Calculated properties

CrTiNb10Te16 [No. 6] by r²SCAN → average volume per atom 26.6 A^3/atom
Y4Mg3S9 [No. 141] by r²SCAN → average volume per atom 23.8 A^3/atom
TlInTeO6 [No. 113] by r²SCAN+rVV10 → average volume per atom 12.8 A^3/atom
InGa2Te3 [No. 12] by r²SCAN+rVV10 → average volume per atom 35.2 A^3/atom
PdSiO3 [R-3] by r²SCAN → average volume per atom 16.6 A^3/atom
CsRbTlAlS4 [No. 5] by r²SCAN → average volume per atom 32.4 A^3/atom
Pt9Al [P-62m] by r²SCAN → average volume per atom 15.1 A^3/atom
K3Au2In5 [No. 72] by r²SCAN → average volume per atom 30.3 A^3/atom